Computed values

Within ωB97M(2) with measured sublimation enthalpies and rev-vdW-DF2's formation energy of the solid, the reaction CoCp(CO)2(g) + 6 SiH2Cl2(g) → CoSi2(s) + 4 SiHCl3(g) + 5/2 C2H2(g) + 2 CO(g) + 4 H2(g) (remark: the same calculation in ωB97M-V missed its lab check) is found to have a reaction enthalpy at 298 K of 5.70 eV.
the reaction TaBr5(g) + 9/2 SiH3CH3(g) → TaSi2(s) + 5/2 SiBr2(g) + 27/4 H2(g) + 9/2 CH3(g) was studied in ωB97M(2) with measured sublimation enthalpies and rev-vdW-DF2's formation energy of the solid (remark: the same calculation in ωB97M-V missed its lab check), where its reaction enthalpy at 298 K equals 11.55 eV.
the reaction Mo(CH2CHCHCH2)3(g) + 2 H2(g) → Mo(s) + CH2CHCHCH2(g) + 4 C2H4(g) was studied in ωB97M-V with measured sublimation enthalpies (remark: this method missed its lab check), where its reaction enthalpy at 298 K equals -0.95 eV.
Within CCSD(T) with measured sublimation enthalpies, the reaction Ir(EtCp)(chd)(g) + 26 H2O(g) → Ir(s) + 13 CO2(g) + 69/2 H2(g) (chd: 1,3-cyclohexadiene) is found to have a reaction enthalpy at 298 K of 11.09 eV.
Within ωB97M-V with measured sublimation enthalpies, the reaction Rh(EtCp)(chd)(g) + 13/2 N2H4(g) → Rh(s) + 13 HCN(g) + 15 H2(g) (chd: 1,3-cyclohexadiene) (remark: this method missed its lab check) is found to have a reaction enthalpy at 298 K of 10.86 eV.
the reaction MoCl5(g) + 2 SiHCl3(g) + 9/2 H2(g) → MoSi2(s) + 11 HCl(g) was studied in CCSD(T) with measured sublimation enthalpies and rev-vdW-DF2's formation energy of the solid, where its reaction enthalpy at 298 K equals 1.79 eV.
the reaction Ru(CH3)Cp(CO)2(g) + 14 O3(g) → Ru(s) + 8 CO2(g) + 4 H2(g) + 14 O2(g) was studied in ωB97M(2) with measured sublimation enthalpies (remark: the same calculation in ωB97M-V missed its lab check), where its reaction enthalpy at 298 K equals -55.63 eV.
Within ωB97M(2) with measured sublimation enthalpies and rev-vdW-DF2's formation energy of the solid, the net deposition reaction Ni(PF3)4 (g) + 2 SiH2I2 (g) -> NiSi2 (s) + 4 PF3 (g) + 4 HI (g) (remark: the same calculation in ωB97M-V missed its lab check) is found to have a reaction enthalpy at 298 K of 4.93 eV.